compound & symmetry & case & theory & result \\
\hline
V2O3 & Iba2 & (111) surface, ending in 3 O over 2 O & r2SCAN+U & outward relaxation of surface O atoms relative to the slab center -0.04 Å \\
half-Heusler TiCoAs & F-43m & (110) surface, ending in TiCoAs over TiCoAs & DFT (r2SCAN) & outward relaxation of surface Ti atoms relative to the slab center -0.07 Å; outward relaxation of surface Co atoms relative to the slab center -0.12 Å; outward relaxation of surface As atoms relative to the slab center 0.05 Å \\
Ca$_2$SnO$_4$ & Pbam & (110) slab, Ca termination above O & DFT (r2SCAN) & outward relaxation of surface Ca atoms relative to the slab center -0.27 Å \\
Mg2OSe & Pmmn & (001) surface, ending in MgSe over O & DFT (r2SCAN) & outward relaxation of surface Mg atoms relative to the slab center -0.05 Å; outward relaxation of surface Se atoms relative to the slab center 0.14 Å \\
Sm3MnAlS7 & P63 & (11-20) surface, ending in half a plane of S over S (out of SmS2), Sm, SmS (out of SmS2), half a plane of S and Sm & DFT (r2SCAN) & outward relaxation of surface S atoms relative to the slab center -0.23 Å \\
ZrTeSeS & P2$_1$/m & (10$\bar{1}$) slab, Se termination above Zr & r2SCAN+rVV10 & outward relaxation of surface Se atoms relative to the slab center 0.03 Å \\
CaLa$_2$Ag$_3$ & P4/mmm & (103) slab, CaLa$_2$Ag$_3$ termination above CaLa$_2$Ag$_3$ & DFT (r2SCAN) & outward relaxation of surface La atoms relative to the slab center 0.09 Å; outward relaxation of surface Ca atoms relative to the slab center -0.03 Å \\
Ca$_2$Ni$_7$ & R$\bar{3}$m & (0001) slab, a half layer of Ni termination above Ca & DFT (r2SCAN) & outward relaxation of surface Ni atoms relative to the slab center -0.24 Å \\